- Au1 F5 Mg1 (#2), neutral V_{Au}, 28-atom supercell: GGA-PBEsol total spin moment per cell 1 Bohr magnetons, largest atomic spin magnetic moment 0.521 Bohr magnetons